1. a-InGaZnO$_4$ cooled at a rate of 270 × 10¹² K/s, H atom (neighbours Zn at 1.70 Å (which has 4 O); nearest O at 2.33 and 2.37 Å) with the most spin in its sphere at interstitial H (charge 0; as H on metal; nearest metals Zn at 1.7 Å, Ga at 2.4 Å, Zn at 2.5 Å, Ga at 2.8 Å and In at 3.0 Å): LAK on r2SCAN geometries (remark: a learned potential made the glass; the structure isn't a minimum in HSE06; this form is never the stable one in HSE06) Fermi contact term of the ¹H hyperfine interaction 887 MHz, principal ¹H hyperfine coupling constant of least magnitude 884 MHz, intermediate-magnitude principal value of the ¹H hyperfine tensor 888 MHz, principal hyperfine parameter A$_{ii}$ of ¹H (largest in magnitude) 890 MHz
2. amorphous ternary oxide containing gallium and zinc in a mole ratio of 2 to 1, H atom (neighbours Zn at 1.74 Å (which has 4 O), Zn at 1.79 Å (3 O), Zn at 2.07 Å (4 O); nearest O at 2.46 and 2.54 Å) at interstitial H (charge 0; as H on metal; nearest metals Zn at 1.7 Å, Zn at 1.8 Å, Zn at 2.1 Å, Ga at 3.3 Å and Ga at 3.5 Å): LAK on r2SCAN geometries (remark: a learned potential made the glass; this form is never the stable one in HSE06) Fermi contact term of the ¹H hyperfine interaction 424 MHz, principal ¹H hyperfine coupling constant of least magnitude 423 MHz, intermediate-magnitude principal value of the ¹H hyperfine tensor 424 MHz, principal hyperfine parameter A$_{ii}$ of ¹H (largest in magnitude) 426 MHz
3. amorphous multicomponent oxide with In, Ga and Zn cations in a mole ratio of 5:1:6, H atom (neighbours Zn at 1.74 Å (which has 4 O); nearest O at 2.26 and 2.46 Å) at interstitial H (charge 0; as H on metal; nearest metals Zn at 1.7 Å, In at 2.5 Å, Zn at 3.1 Å, In at 3.1 Å and In at 3.3 Å): HSE06 on r2SCAN geometries (remark: a learned potential made the glass; the structure isn't a minimum in HSE06; this form is never the stable one in HSE06) Fermi contact term of the ¹H hyperfine interaction 875 MHz, principal ¹H hyperfine coupling constant of least magnitude 872 MHz, intermediate-magnitude principal value of the ¹H hyperfine tensor 875 MHz, principal hyperfine parameter A$_{ii}$ of ¹H (largest in magnitude) 879 MHz
4. amorphous In-Ga-Zn oxide (In:Ga:Zn = 1:1:2), H atom (neighbours Ga at 1.63 Å (which has 3 O), Zn at 1.90 Å (3 O); nearest O at 2.79 and 2.88 Å; H at 2.27 Å) at an O vacancy holding two H (charge +1; as two H on metals; the missing O was bonded to 1 Ga and 2 Zn; nearest metals Ga at 1.9 Å, Zn at 2.0 Å, Zn at 2.2 Å, Zn at 3.2 Å and Ga at 3.3 Å): LAK on r2SCAN geometries (remark: a learned potential made the glass; the structure isn't a minimum in HSE06; this form is never the stable one in HSE06) Fermi contact term of the ¹H hyperfine interaction 74.1 MHz, principal ¹H hyperfine coupling constant of least magnitude 71.2 MHz, intermediate-magnitude principal value of the ¹H hyperfine tensor 73.5 MHz, principal hyperfine parameter A$_{ii}$ of ¹H (largest in magnitude) 77.5 MHz